DFT results

| compound | symmetry | method | remark | result |
|---|---|---|---|---|
| Cr2AlB2 MAB phase | - | r²SCAN | - | largest atomic moment 0.76 μB; magnetisation 0.00 T; size of the spin polarisation at Fermi level 0.0 %; lead of parallel spins over the best other order -5 meV per magnetic atom |
| Gd6S11 | Pm | GGA-PBE | - | largest atomic moment 6.90 μB; magnetisation 0.00 T; lead of parallel spins over the best other order -2.7 meV per magnetic atom |
| Mn2FeIrSi | P21 | r²SCAN | - | largest atomic moment 3.71 μB; magnetisation 1.11 T; size of the spin polarisation at Fermi level 4 %; lead of parallel spins over the best other order -36 meV per magnetic atom |
| LiCoO2 (lithium cobaltate) | Pna21 | r²SCAN | - | largest atomic moment 2.60 μB; magnetisation 0.00 T; lead of parallel spins over the best other order -172 meV per magnetic atom |
| KLaCoO4 | P4/nmm | r²SCAN+U | the magnetic order is undecided | largest atomic moment 2.29 μB; magnetisation 0.00 T; size of the spin polarisation at Fermi level 0.0 %; lead of parallel spins over the best other order -1 meV per magnetic atom |
| Na2NiOsO6 | P21/c | r²SCAN+rVV10 | - | largest atomic moment 1.58 μB; magnetisation 0.00 T; lead of parallel spins over the best other order -66 meV per magnetic atom |
| W3MnB4 | Imm2 | GGA-PBEsol | - | largest atomic moment 1.68 μB; magnetisation 0.00 T; size of the spin polarisation at Fermi level 0.0 %; lead of parallel spins over the best other order -20 meV per magnetic atom |
| NaMnTe2 | P3121 | r²SCAN | - | largest atomic moment 4.18 μB; magnetisation 0.42 T; size of the spin polarisation at Fermi level 100 %; lead of parallel spins over the best other order 50 meV per magnetic atom |